Calculations on SbCr2AlO6 (R3, rhombohedral) with TASK (remark: doubtful) yield a hole conductivity effective mass (directional harmonic mean) of 1.769 m_0.

With r2SCAN+D4, we obtain for dry ice (carbon dioxide) (8 GPa) (remark: doubtful) a hole conductivity effective mass (directional harmonic mean) of 2.790 m_0.

Calculations on SiBr3At (Pmn21, orthorhombic) with rev-vdW-DF2 yield a hole conductivity effective mass (directional harmonic mean) of 1.271 m_0.

With SCAN, we obtain for Mg2Y2O5 (P63/mmc, hexagonal) (constrained to the Mg2Sc2O5 lattice) (remark: doubtful) a hole conductivity effective mass (directional harmonic mean) of 1.396 m_0.

With rVV10, we obtain for C4H12Ag2N4O8Pt (P21/c, monoclinic) (remark: doubtful) a hole conductivity effective mass (directional harmonic mean) of 1.012 m_0.

With rVV10, we obtain for C6H14N2Te10 (P-1, triclinic) a hole conductivity effective mass (directional harmonic mean) of 0.791 m_0.

Calculations on ScGeNO2 (Imma, orthorhombic) (constrained to the ScTiNO2 lattice) with LDA yield a hole conductivity effective mass (directional harmonic mean) of 0.634 m_0.

Calculations on monoclinic Ba2BiTaO6 (+1.5% biaxial strain parallel to (010)) with HLE16 (remark: doubtful) yield a hole conductivity effective mass (directional harmonic mean) of 0.478 m_0.

With optB88-vdW, we obtain for Pb3Nb2O8 (R-3m, rhombohedral) a hole conductivity effective mass (directional harmonic mean) of 0.929 m_0.

Calculations on Cs2Eu2AsSb (P4mm, tetragonal) with PBEsol+D3(BJ)+U+SOC yield a hole conductivity effective mass (directional harmonic mean) of 0.933 m_0, a maximum spin magnetic moment on a single atom of 6.721 Bohr magnetons and a maximum absolute site-resolved orbital moment m_orb of 0.024 Bohr magnetons.

With PBEsol, we obtain for bismuth oxysulfide (Pnnm, orthorhombic) (under biaxial strain of +1.5% in the (100) plane, other dimensions fixed) a hole conductivity effective mass (directional harmonic mean) of 0.610 m_0, an E_strain of 4.212 meV/atom and a mean in-plane stress (negative in compression) of 2.793 GPa.

With rev-vdW-DF2, we obtain for calcium hexafluoroplumbate (R-3, rhombohedral) (remark: doubtful) a hole conductivity effective mass (directional harmonic mean) of 8.920 m_0.

With r²SCAN, we obtain for Ag2SiS2Se (Imm2, orthorhombic) a hole conductivity effective mass (directional harmonic mean) of 1.237 m_0.

Calculations on BaSrPt2O6 (P3m1, trigonal) with mBEEF yield a hole conductivity effective mass (directional harmonic mean) of 2.402 m_0.

Calculations on B5AlN4P2 (R3, rhombohedral) (+1% biaxial strain parallel to (0001)) with LDA yield a hole conductivity effective mass (directional harmonic mean) of 0.922 m_0.

With optB88-vdW, we obtain for AuIF6 (Immm) (remark: doubtful) a hole conductivity effective mass (directional harmonic mean) of 0.416 m_0.

With PBEsol, we obtain for RbK4LiAs2 (R-3m, rhombohedral) (remark: doubtful) a hole conductivity effective mass (directional harmonic mean) of 1.571 m_0.

Calculations on KMg4Bi3 (P4/mmm) with TM (remark: doubtful: the gap is so narrow that the bands may be inverted) yield a hole conductivity effective mass (directional harmonic mean) of 0.287 m_0.

Calculations on C7H7NO3S (P-1, triclinic) with rVV10 yield a hole conductivity effective mass (directional harmonic mean) of 4.032 m_0.

With r²SCAN, we obtain for AgC2N3 (Pnma) (+3% biaxial strain in the (001) plane, other dimensions held) (remark: doubtful) a hole conductivity effective mass (directional harmonic mean) of 1.206 m_0.

With r²SCAN, we obtain for oxygen (C2/m, monoclinic) (3 GPa) (remark: doubtful) a hole conductivity effective mass (directional harmonic mean) of 2.240 m_0.

Calculations on KLiCrO4 (I-4, tetragonal) (-1% biaxial strain parallel to (001)) with r2SCAN+rVV10 (remark: doubtful) yield a hole conductivity effective mass (directional harmonic mean) of 5.442 m_0.

With TASK, we obtain for MgSnCl6 (R-3, rhombohedral) a hole conductivity effective mass (directional harmonic mean) of 1.337 m_0.

Calculations on AgSeO2F (P21/m) (on the lattice of NaSeO2F) with r²SCAN yield a hole conductivity effective mass (directional harmonic mean) of 3.207 m_0.